First-principles data

The etch step (*Ge)2(*SiH)SiF + HF(g) → (*Ge)2SiF2 + *SiH2 (HF breaking the Si-Si dimer bond; Ge in place of two of the site's Si neighbours) on Si(100)-(2×1), with one H on each dimer atom (1.18 nm² cell) was studied in ωB97M-V//r2SCAN+rVV10 (remark: r2SCAN+rVV10 missed its lab check on barriers), where its energy barrier from the adsorbed state equals 1.62 eV, its E_TS relative to the separated reactants equals 1.26 eV and its reverse reaction barrier equals 2.91 eV.